r2SCAN ΔSCF gives an In atom (with a share of the trapped electrons; neighbours O at 2.17, 2.22 and 2.23 Å; nearest metal Zn at 2.58 Å; 1.42 Å from the defect) at an O vacancy holding one H (charge -1; as H on metal; the missing O was bonded to 1 In and 3 Zn; nearest metals In at 1.4 Å, Zn at 2.2 Å, Zn at 2.4 Å, Zn at 3.0 Å and In at 3.2 Å) in amorphous InGaZnO4 (remark: not checked against measurements; a learned potential made the glass; metals trap two of the electrons, and in HSE06 such forms are almost never as stable as charge +1; includes a lasting rearrangement of the glass; without the cell's charged background, about 0.2 eV higher per unit of positive charge) a XPS chemical shift ΔE_b of the In 3d level relative to its mean in the defect-free film of -0.33 eV.
PBEsol ΔSCF on r2SCAN geometries gives Hg replacing In in bixbyite In2O3 [Ia-3, cubic] (charge +1, on the In site with 6 O at 2.13 to 2.23 Å, atom: In with 6 O at 2.11 to 2.27 Å, 3.4 Å from the defect) (remark: such values missed their lab check, which had only other elements) an indium 3d core-electron binding energy minus its value at the same site in the defect-free lattice of 0.41 eV and an In 3d binding energy minus its site-averaged value in the defect-free lattice of 0.42 eV.
r2SCAN ΔSCF gives an In atom (with a share of the trapped electrons; neighbours O at 2.08, 2.14 and 2.23 Å; nearest metal In at 2.83 Å; 1.76 Å from the defect) at an O vacancy (charge 0; the missing O was bonded to 3 In; nearest metals In at 1.8 Å, In at 1.9 Å, In at 2.7 Å, Zn at 3.0 Å and Zn at 3.3 Å) in amorphous In-Zn oxide (In:Zn = 1:1) (remark: not checked against measurements; a learned potential made the glass) a XPS chemical shift ΔE_b of the In 3d level relative to its mean in the defect-free film of 0.07 eV.
PBEsol ΔSCF on HSE06 geometries gives an In atom (bonded to 4 O at 2.03 to 2.49 Å and 1 N at 2.09 Å; bonded to the added N; at the interface) at an O vacancy with added N (charge -1; 0.9 Å into the amorphous InGaZnO4 from the interface) in a stack of amorphous SiO2 film on amorphous InGaZnO4 (remark: atoms' shifts narrowly missed their lab check; one small model of the interface) an In 3d core-level shift (CLS) referenced to the same atom in the defect-free cell of -0.81 eV, an In 3d initial-state shift referenced to the same atom without the defect of -0.69 eV and a final-state (screening) contribution to the In 3d binding energy shift relative to the same atom in the defect-free structure of -0.12 eV.
r2SCAN ΔSCF predicts that an In atom (neighbours O at 2.10, 2.10, 2.11, 2.12 and 2.15 Å; nearest metal In at 3.12 Å) in amorphous In-Ga-O with In:Ga = 1:1 (defect-free, quenched sample 2) (remark: not checked against measurements; a learned potential made the glass) has a XPS chemical shift ΔE_b of the In 3d level relative to its mean in the defect-free film of 0.13 eV.
r2SCAN ΔSCF on HSE06 geometries gives an In atom (bonded to 5 O at 2.06 to 2.38 Å; 3.8 Å from the defect's centre; 5.0 Å into the amorphous In3GaZn2O8 from the interface) at an O vacancy with added 2 H (charge +4; 2.0 Å into the amorphous In3GaZn2O8 from the interface) in a stack of amorphous Al2O3 on amorphous In3GaZn2O8 (remark: atoms' shifts narrowly missed their lab check; one small model of the interface; includes a wider rearrangement of the stack; the passivant doesn't stay bonded at the defect) an In 3d core-level shift (CLS) referenced to the same atom in the defect-free cell of 1.33 eV.
HSE06 ΔSCF on r2SCAN geometries gives an In atom (neighbours O at 2.17, 2.19, 2.22, 2.23, 2.23, 2.41 and 2.44 Å; nearest metal In at 3.26 Å; 2.81 Å from the defect) at interstitial H (charge +1; as a hydroxyl; nearest metals In at 2.7 Å, In at 2.8 Å, In at 2.8 Å, Ga at 3.0 Å and In at 3.2 Å) in amorphous In-Ga-O with In:Ga = 3:1 (remark: not checked against measurements; a learned potential made the glass; includes a lasting rearrangement of the glass; without the cell's charged background, about 0.2 eV higher per unit of positive charge) a XPS chemical shift ΔE_b of the In 3d level relative to its mean in the defect-free film of -0.06 eV.
LAK ΔSCF on r2SCAN geometries predicts that an In atom (with a share of the trapped electrons; neighbours O at 2.05, 2.18, 2.23 and 2.25 Å; nearest metal In at 2.88 Å; 5.35 Å from the defect) at interstitial H (charge -1; as a hydroxyl; nearest metals Zn at 2.3 Å, Zn at 2.5 Å, In at 2.8 Å, In at 2.8 Å and Zn at 2.9 Å) in amorphous In-Ga-Zn-O (In:Ga:Zn = 3:1:2) (remark: not checked against measurements; a learned potential made the glass; it may ionize in a larger cell; metals trap two of the electrons, and in HSE06 such forms are almost never as stable as charge +1; without the cell's charged background, about 0.2 eV higher per unit of positive charge) has a XPS chemical shift ΔE_b of the In 3d level relative to its mean in the defect-free film of -0.82 eV.
HSE06 ΔSCF on r2SCAN geometries predicts that an In atom (neighbours O at 2.03, 2.12, 2.18 and 2.24 Å; H at 1.86 Å; nearest metal Zn at 2.83 Å; 1.86 Å from the defect) at an O vacancy holding one H (charge +1; as H on metal; the missing O was bonded to 4 In; nearest metals In at 1.9 Å, In at 2.2 Å, In at 2.5 Å, Zn at 2.9 Å and In at 2.9 Å) in amorphous In-Zn-O with In:Zn = 1:2 (remark: not checked against measurements; a learned potential made the glass; without the cell's charged background, about 0.2 eV higher per unit of positive charge) has a XPS chemical shift ΔE_b of the In 3d level relative to its mean in the defect-free film of 0.18 eV.
r2SCAN ΔSCF predicts that an In atom (neighbours O at 2.09, 2.10, 2.11, 2.17 and 2.18 Å; nearest metal Zn at 2.89 Å) in amorphous In-Ga-Zn-O (In:Ga:Zn = 1:3:2) (defect-free, quenched sample 4) (remark: not checked against measurements; a learned potential made the glass) has a XPS chemical shift ΔE_b of the In 3d level relative to its mean in the defect-free film of -0.20 eV.
HSE06 ΔSCF on r2SCAN geometries gives an In atom (neighbours O at 2.00, 2.06, 2.10, 2.18 and 2.33 Å; nearest metal In at 3.24 Å; 2.87 Å from the defect) at interstitial H (charge +1; as a hydroxyl; nearest metals In at 2.5 Å, In at 2.6 Å, In at 2.7 Å, In at 2.9 Å and In at 3.0 Å) in amorphous In-Zn-O with In:Zn = 5:1 (remark: not checked against measurements; a learned potential made the glass; without the cell's charged background, about 0.2 eV higher per unit of positive charge) a XPS chemical shift ΔE_b of the In 3d level relative to its mean in the defect-free film of 0.20 eV.
r2SCAN ΔSCF gives an In atom (with a share of the trapped electrons; neighbours O at 2.17, 2.19 and 2.27 Å; nearest metal Zn at 2.76 Å; 1.35 Å from the defect) at an O vacancy (charge 0; the missing O was bonded to 2 In and 2 Zn; nearest metals In at 1.4 Å, Zn at 1.8 Å, Zn at 2.6 Å, In at 2.6 Å and Zn at 3.1 Å) in amorphous In-Ga-Zn-O (In:Ga:Zn = 5:1:3) (remark: not checked against measurements; a learned potential made the glass) a XPS chemical shift ΔE_b of the In 3d level relative to its mean in the defect-free film of 0.07 eV.
r2SCAN ΔSCF predicts that a random atom in amorphous In-Ga-Zn-O (In:Ga:Zn = 4:2:3) (defect-free) (remark: not checked against measurements; a learned potential made the glass) has a mean In 3d core-level binding-energy shift over 12 sites (relative to the In mean in the defect-free film) of -0.02 eV, a shift in In 3d core-electron binding energy (ΔCEBE) from the In average of the film without defects, minimum of 12 sites of -0.48 eV, a highest In 3d core-level shift among 12 sites, relative to the mean In 3d binding energy of the defect-free film of 0.31 eV, a 1σ of the In 3d CLS (N = 12 sites) of 0.25 eV, an average In 3d binding energy shift of the 5 In atoms coordinated by 5 O, with respect to the In average in the defect-free film of 0.10 eV and an average In 3d binding energy shift of the 7 In atoms coordinated by 6 O, with respect to the In average in the defect-free film of -0.10 eV.
LAK ΔSCF on r2SCAN geometries predicts that an In atom (neighbours O at 2.13, 2.14, 2.17, 2.19, 2.29 and 2.37 Å; nearest metal In at 3.32 Å; 3.05 Å from the defect) at interstitial H (charge +1; as a hydroxyl; nearest metals Zn at 2.5 Å, In at 2.7 Å, Zn at 2.7 Å, In at 2.8 Å and Zn at 2.8 Å) in amorphous In-Ga-Zn oxide (In:Ga:Zn = 3:1:1) (remark: not checked against measurements; a learned potential made the glass; without the cell's charged background, about 0.2 eV higher per unit of positive charge) has a XPS chemical shift ΔE_b of the In 3d level relative to its mean in the defect-free film of 0.10 eV.
r2SCAN ΔSCF gives an In atom (with a share of the trapped electrons; neighbours O at 2.17 and 2.23 Å; nearest metal Ga at 3.01 Å; 3.64 Å from the defect) at an O vacancy holding one H (charge -1; as H on metal; the missing O was bonded to 1 In and 2 Ga; nearest metals Ga at 1.8 Å, In at 2.1 Å, Ga at 2.7 Å, In at 3.2 Å and Zn at 3.3 Å) in amorphous In-Ga-Zn-O (In:Ga:Zn = 2:1:1) (remark: not checked against measurements; a learned potential made the glass; it may ionize in a larger cell; metals trap two of the electrons, and in HSE06 such forms are almost never as stable as charge +1; includes a lasting rearrangement of the glass; without the cell's charged background, about 0.2 eV higher per unit of positive charge) a XPS chemical shift ΔE_b of the In 3d level relative to its mean in the defect-free film of -0.81 eV.
HSE06 ΔSCF on r2SCAN geometries predicts that a metal with a share of the trapped electrons at an O vacancy (charge 0) in amorphous In-Ga-Zn-O (In:Ga:Zn = 3:2:1) (remark: not checked against measurements; a learned potential made the glass; some sites may ionize in a larger cell; some sites aren't minima in HSE06) has an average In 3d binding energy shift for 9 sites occupied by In, with respect to the In average in the defect-free film of -0.53 eV, a lowest In 3d chemical shift from the mean indium binding energy in the defect-free film (9 sites where the atom is indium) of -1.20 eV, a XPS binding-energy shift of In 3d from the indium average in the defect-free film (highest value among 9 sites where the probed atom is In) of 0.20 eV and a dispersion (1 s.d.) of indium 3d core-level shifts among the 9 such sites occupied by indium of 0.39 eV.
r2SCAN ΔSCF gives an In atom (neighbours O at 2.05, 2.12, 2.15, 2.15 and 2.19 Å; nearest metal In at 3.03 Å) in amorphous In-Ga-Zn-O (In:Ga:Zn = 4:1:1) (defect-free, quenched sample 4) (remark: not checked against measurements; a learned potential made the glass) a XPS chemical shift ΔE_b of the In 3d level relative to its mean in the defect-free film of 0.06 eV.